{"compound": "hexagonal GaN", "system": "substitutional P on the N site complexed with Be in an interstitial position, charge +1, spin 1/2, about Cs symmetry, nucleus: Ga with 4 N at 1.93 to 1.94 Å, 4.57 Å from the atom with the most spin", "method": "DD-PBE0 on HSE06 geometries", "remark": "this charge is never the stable one", "⁶⁹Ga quadrupolar coupling constant CQ [MHz]": -4.30, "integrated spin magnetization in the atom's Voronoi volume [electrons]": 0.008}